Calculated properties

Crystal  Symmetry  Case  Method  Remark  Result
hydroxylated hexagonal La$_2$O$_3$(0001) surface with 10.0 OH/nm²  -  band of the antisymmetric La-O stretch of OH bonded to three La (mixed with the bend of OH bonded to three La; 4 modes per cell), simulation cell of 1.2 nm²  PBEsol  one of several forms of this termination  mean length of the bonds involved in the stretch 2.480 Å
thermal ALD of Rh on Rh(111) from [RhCl(PF3)2]2, then H2  -  doses: 10 Pa for 2 s then 100 Pa for 10 s, with 5 s purges  a mean-field microkinetic model on optB88-vdW//rev-vdW-DF2 (worse than guessing on published processes)  this model missed its lab check  upper edge of the ALD window within the scanned range of 50 to 400 °C 275 °C
amorphous InGaZnO_x (In/Ga/Zn molar ratio 3/1/1)  -  Zn atom (bonded to 4 O; 2.37 Å from the defect) at interstitial H (charge -1; as a hydroxyl; nearest metals Zn at 2.4 Å, In at 2.6 Å, Ga at 2.6 Å, In at 2.7 Å and In at 2.9 Å)  r2SCAN  such values missed their lab check; a learned potential made the glass; metals trap two of the electrons, and in HSE06 such forms are almost never as stable as charge +1; includes a lasting rearrangement of the glass  ⁶⁷Zn C_Q 32.6 MHz; quadrupolar asymmetry parameter η$_Q$ 0.84
C-type Y$_2$O$_3$  -  (Al$_{\mathrm{Y}}$ + Va$_{\mathrm{O}}$) complex, charge +1, spin 1/2, on the Y site with 6 O at a mean 2.28 Å, about C1 symmetry, nucleus: Al with 4 O at 1.83 to 1.88 Å, part of the defect, 3.72 Å from the atom with the most spin  DD-PBE0 on HSE06 geometries  -  ²⁷Al quadrupolar coupling constant 3.60 MHz; Voronoi spin population of the atom 0.026 electrons
interstitial H near the interface of GeO2 on Ge(001)  -  7.7 Å into the Ge from interface 2, bonded to 2 Ge at charge +1, bonded to 1 Ge at charge -1, Fermi level at the VBM of Ge, against H2 molecules  r2SCAN  one site in one model; its depth differs with its charge; not checked against measurements  E$_f$ (q = -1) 1.70 eV
F-43m AlP with [S_P] = 1.5×10²¹ cm⁻³ (6.25% of P sites)  -  periodic neutral impurities, r2SCAN lattice of the undoped host, spin-orbit coupling neglected  LAK on r2SCAN geometries  not checked against measurements  E$_F$ − E$_C$ 0.465 eV
bromellite (BeO)  -  point defect Bi$_{\mathrm{Be}}$  r2SCAN with HSE06 band edges  spin-orbit coupling matters here, and is left out; the host's gap may be too narrow  (1+/0) charge transition level above the VBM 6.40 eV; (1+/0) charge transition level below the CBM 3.17 eV; (0/1-) charge transition level above the VBM 7.00 eV; (0/1-) charge transition level below the CBM 2.56 eV; (1-/2-) charge transition level above the VBM 7.77 eV; (1-/2-) charge transition level below the CBM 1.80 eV
bare Si(100), with buckled dimers (p(2×2))  -  one impact of a neutral 25 eV Ar atom, incident at 75° from the normal, on a line that passes 0.90 Å from Si at the top and 1.96 Å from Si 0.7 Å below the top, slab at 0 K, depths below the host's highest atom, negative above it  r2SCAN molecular dynamics  one trajectory, not a mean  projectile kinetic energy at 1.2 fs 25.00 eV; projectile kinetic energy at 7.1 fs 24.94 eV; projectile kinetic energy at 13 fs 24.75 eV; projectile kinetic energy at 19 fs 24.48 eV; projectile kinetic energy at 25 fs 24.36 eV; projectile kinetic energy at 31 fs 24.48 eV
amorphous InGaZnO$_4$ surface carrying 6.9 × 10¹⁴ OH/cm²  -  band of the In-O stretch of OH bonded to Ga and In (mixed with the skeletal bend at OH bonded to Ga and In; skeletal bend at Mo bonded to Cl and four O; one mode per cell) at the reacting site before the step O-MoO2Cl* + H2O → O-MoO2(OH)* + HCl (earlier: MoO2Cl2 binds at O-H and loses Cl as HCl), simulation cell of 1.2 nm²  rev-vdW-DF2  one small patch, and a learned potential made the glass  mean length of the bonds involved in the stretch 2.193 Å
substitutional Nb at the Ir site 2.3 Å below the Al/Ir-terminated IrAl(110) surface  -  -  RPBE on rescaled rev-vdW-DF2 geometries  the same calculation in rev-vdW-DF2 missed its lab check on pure metals  E$_f$(Nb_Ir) with respect to solid Nb and Ir 1.55 eV; energy of the impurity at this site relative to the same kind of site 4.4 Å deep (negative means more stable here) -1.04 eV
Ti  P6$_3$/mmc, #194  Sb diffusion by exchange with a vacancy, on the Ti sublattice, in a pair with one Ti vacancy  RPBE on r2SCAN geometries  not checked against measurements  migration energy in the (001) plane 0.67 eV; upper bound on the 3D migration barrier 0.97 eV; E$_{saddle}$,max (solute hops) − E$_{min}$ (solute–vacancy pair) 0.66 eV; vacancy–solute binding energy, positive for attraction 0.27 eV
Si–C bond cleavage in the SiC or SiCO cluster model SiF$_3$-C(SiH$_3$)$_3$ by F⁻ in aqueous solution  -  plus 3 explicit H2O, etchant conc. 1 M, proceeding associatively  ωB97M-V/C-PCM//B3LYP-D4  this method missed its lab check; no saddle was found, so a constrained structure stands in for it  Gibbs energy of the third transition state relative to the separated reactants (Si-C breaks, 25 °C) 73.6 kJ/mol
Ir(EtCp)(CO)2 + CH$_3$ → Ir(cyclo[C(CH$_2$CH$_2$)CHCHCHCH])(CO)$_2$ + CH$_4$ (gas-phase abstraction)  -  -  transition-state theory with Eckart tunneling on PW6B95-D3(BJ)//ωB97X-D3(BJ)  not checked against measurements  base-10 logarithm of the limiting high-pressure rate constant k$_∞$ in cm³ molecule⁻¹ s⁻¹ at 100 °C -18.9; base-10 logarithm of the limiting high-pressure rate constant k$_∞$ in cm³ molecule⁻¹ s⁻¹ at 200 °C -18.0; base-10 logarithm of the limiting high-pressure rate constant k$_∞$ in cm³ molecule⁻¹ s⁻¹ at 300 °C -17.3; base-10 logarithm of the limiting high-pressure rate constant k$_∞$ in cm³ molecule⁻¹ s⁻¹ at 400 °C -16.7
HfO2  Pca21  Ti on Hf's site next to a vacancy of O, charge -2, spin 1, on the O site with 4 Hf at a mean 2.18 Å, about C1 symmetry, nucleus: O with 2 Hf at 2.04 Å and 1 Ti at 2.19 Å, 2.19 Å from the atom with the most spin  HSE06  the electron may be partly the host's own  ¹⁷O principal hyperfine coupling constant (smallest in magnitude) 1.97 MHz; intermediate-magnitude principal value of the ¹⁷O hyperfine tensor 2.58 MHz; ¹⁷O HFC principal value A$_{ii}$ (greatest in magnitude) 3.33 MHz; core spin-polarisation contribution to A$_{iso}$(¹⁷O) -0.05 MHz
Cl substitution for Ir at the coincidence-lattice interface between IrAl(110) and O-terminated α-quartz SiO$_2$(0001)  -  area per solute 1.27 nm², supercell with 10:6 surface cells, rotation angle 0°, in-plane strains in SiO$_2$ of 1.4% and -0.6%  PBEsol  the same calculation in r2SCAN missed its lab check; an idealized interface, with no sites tried inside the SiO2; the partner has distorted; the fracture surfaces are metastable; a lower, rearranged form isn't counted; the conductor would break within itself first; the bare oxygen-rich face may have a lower form  Rice-Wang embrittlement energy per solute atom, signed negative for embrittlers and positive for cohesion enhancers, solute ending up on the IrAl fracture surface -2.15 eV
amorphous InGaZnO_x (In/Ga/Zn molar ratio 3/1/2)  -  O atom (neighbours Ga at 1.89 Å (which has 4 O), In at 2.10 Å (5 O), In at 2.18 Å (6 O), In at 2.33 Å (5 O); 2.7 Å from the defect) at interstitial H (charge -1; as H on metal; nearest metals In at 1.9 Å, In at 2.0 Å, Zn at 2.3 Å, Zn at 2.8 Å and In at 3.2 Å)  r2SCAN  not checked against measurements; a learned potential made the glass; usually not the lowest form at this charge; without the cell's charged background, about 0.2 eV higher per unit of positive charge; with the core hole its sign may differ  initial-state oxygen 1s core-electron binding energy minus its mean value in the film without defects 0.15 eV; initial-state O 1s core-level binding energy shift relative to the same atom in the defect-free structure -0.55 eV
ordered Ga$_{0.875}$Al$_{0.125}$As  F-43m, #216  point defect Fe$_{\mathrm{Al}}$, ordered alloy  DD-RSH-CAM  spin-orbit coupling matters here, and is left out; less sure for a partly filled d or f shell; this method missed its lab check  (0/1-) charge transition level above the VBM 0.42 eV; (0/1-) charge transition level below the CBM 1.29 eV
PtSi  Pnma  cleavage on the (100) plane, MnP-type structure, axes b < a < c, cut between atomic planes 0.81 Å apart, with Si outermost on both sides  RPBE on rescaled r2SCAN geometries  not checked against measurements; in r2SCAN the structure is unstable, or nearly so, even before it's strained; another cut of this plane is weaker  critical stress σ$_c$ for rigid cleavage, estimated at the r²SCAN peak-stress opening 23.6 GPa
gas-phase dissociative electron attachment e⁻ + NbCl5(NCMe) → NbCl4(NCMe)⁻ (rearranged) + Cl  -  NCMe: acetonitrile  r2SCAN-D4//ωB97X-D3(BJ)  not checked against measurements; a ground state's spin is unsure  thermodynamic energy threshold E$_{thr}$ at 0 K 0.54 eV
Ni$_3$Si  Pm-3m, #221  point defect P$_{\mathrm{i}}$, at 1 bar P2, assuming no compound formation  r2SCAN+rVV10 on rescaled r2SCAN geometries  not checked against measurements; the small cell strains the interstitial, raising its energy  log₁₀ solubility of P (P/host atomic ratio) at 100 °C -30.8; log₁₀ solubility of P (P/host atomic ratio) at 400 °C -18.9; log₁₀ solubility of P (P/host atomic ratio) at 800 °C -13.4
cleavage by aqueous HF of the Si–N bond of Si(OH)$_2$-NH in cyclic Si(OH)$_2$NH(SiH$_2$NH), a cluster model for silicon nitride  -  3 extra explicit H2O, [etchant] = 1 M, direct route, no adduct  LC-ωPBE-D3(BJ)/SMD//B3LYP-D4  this method missed its lab check; the change with temperature is unreliable; ωB97M-V's Si-N barriers are far below those from measured etch rates  lg(k/s⁻¹) per bond from Eyring theory at 80 °C and c(etchant) = 1 mol/L 7.7
SiMe3Cl adsorbed on fluorinated rutile GeO2(110), with 5.6 terminal F and 5.6 bridging F per nm²  -  coverage 0.93 per nm², intact  r2SCAN+rVV10  -  surface distortion energy 0.01 eV; adsorbate distortion energy 0.01 eV; interaction energy of adsorbate and substrate frozen in their adsorbed geometries -0.45 eV; nonlocal correlation contribution to the adsorption energy (dispersion) -0.30 eV
amorphous gallium-zinc oxide (5:1 Ga:Zn)  -  Ga atom (bonded to 5 O; to 4 O without the defect; 2.39 Å from the defect) at interstitial H (charge +1; as a hydroxyl; nearest metals Ga at 2.4 Å, Ga at 2.4 Å, Ga at 2.8 Å, Zn at 2.9 Å and Ga at 3.0 Å)  r2SCAN  not checked against measurements; a learned potential made the glass; without the cell's charged background, about 0.2 eV higher per unit of positive charge; with the core hole its sign may differ  initial-state gallium 1s core-electron binding energy minus its mean value in the film without defects 0.33 eV; initial-state Ga 1s core-level binding energy shift relative to the same atom in the defect-free structure 0.52 eV
diamond (C)  -  (Ge$_{\mathrm{C}}$ + C$_{\mathrm{i}}$) complex, charge -2, Cs symmetry, local vibrational mode: the 2nd highest of 5 found about its light atoms  r2SCAN  the defect has a further local mode, which wasn't calculated  harmonic vibrational frequency shift on substituting ¹³C for the defect's ¹²C -37.1 cm-1
gaseous CoO2  -  name: cobalt dioxide  binary-encounter-Bethe (BEB) theory on G0W0 levels//ωB97X-D3(BJ)  not checked against measurements; a ground state's spin is unsure; spin-contaminated  total electron impact ionisation cross-section at 12 eV 0.0368 Å²; total electron impact ionisation cross-section at 15 eV 0.632 Å²; total electron impact ionisation cross-section at 20 eV 1.90 Å²; total electron impact ionisation cross-section at 30 eV 3.71 Å²; total electron impact ionisation cross-section at 50 eV 5.58 Å²; total electron impact ionisation cross-section at 70 eV 6.29 Å²
fluorinated wurtzite ZnO(10-10) with 11.9 F/nm²  -  ligand transfer F* + MoO2Cl2 → Cl* + MoO2FCl, which hands Cl to a top Zn atom (originally bonded to 4 F and 1 O), cell area 1.34 nm²  rev-vdW-DF2//r2SCAN+rVV10  r2SCAN+rVV10 missed its lab check on barriers; a lower path may exist; other bonds change too; the surface is metastable, as it has a lower form  activation energy E$_a$, referenced to the adsorbed state 0.42 eV; transition-state energy relative to the separated reactants -0.22 eV; backward barrier from the adsorbed product state 0.00 eV
etch reaction of Ge(GeH$_3$)$_3$-GeH$_3$ with N(CH$_3$)$_4$⁺/OH⁻ (germanium cluster model, Ge-Ge bond breaking, aqueous)  -  microsolvated by 3 additional H2O, c(preassociated etchant) = 1 mol/L, direct path without an adduct  ωB97M-V/C-PCM//B3LYP-D4  this method missed its lab check; no saddle was found, so a constrained structure stands in for it  ΔG‡ of the first step (concerted Ge–O formation and Ge–Ge cleavage) measured from the separated reactants at 25 °C 90.3 kJ mol⁻¹
reaction CH4* → CH3* + H* on Si-terminated tetragonal WSi2(112) precovered with 4.8 CH3 per nm²  -  A = 1.24 nm²  rev-vdW-DF2  -  transition-state C–H bond length for the bond being broken 1.50 Å; TS imaginary mode frequency with a frozen slab (absolute value) 1392 cm-1; q$_{Bader}$(ads) at the TS -0.42 e; zero-point energy correction to the forward activation energy -0.13 eV
rutile SnO$_2$  P4$_2$/mnm, #136  (Al$_{\mathrm{Sn}}$ + Nb$_{\mathrm{Sn}}$) complex, global-minimum configuration found for each charge state  HSE06  the supercell may bias an open shell's anisotropy; not checked against measurements  Fermi level above E$_V$ at which the stable charge state changes between +1 and 0, for a hydrostatic volume change of -1.5% 0.361 eV; Fermi level above E$_V$ at which the stable charge state changes between +1 and 0, for a hydrostatic volume change of +1.5% 0.406 eV; thermodynamic transition level ε(+1/0) relative to the valence band maximum under -2% biaxial strain in the (001) plane 0.357 eV; thermodynamic transition level ε(+1/0) relative to the valence band maximum under +2% biaxial strain in the (001) plane 0.420 eV; (+1/0) charge transition level above the VBM at -1% strain under uniaxial stress along [100] 0.383 eV; (+1/0) charge transition level above the VBM at +1% strain under uniaxial stress along [100] 0.388 eV
sphalerite (ZnS)  -  point defect Va$_{\mathrm{Zn}}$, net magnetization 1 μB (q = +1), 0 μB (q = 0)  HISS  the carrier changes its orbital on the way; from an extrapolated curve; such barriers missed their lab check, and real ones can be far lower  classical barrier for hole capture at charge state 0 (configuration-coordinate diagram) 0.00 eV
CHCHO* + O* → CHCO* + OH* step on the (100) surface of Ir  -  -  rev-vdW-DF2  this method missed its lab check; a much lower path may exist  reaction barrier referenced to the separately adsorbed reactants 1.46 eV
Ti$_5$Si$_3$  P6$_3$/mcm, #193  point defect Ir$_{\mathrm{Ti}}$, lowest-energy inequivalent site  optB86b-vdW on r2SCAN geometries  not checked against measurements  dissolution energy of Ir with elemental bulk Ir and Ti as reference states 0.05 eV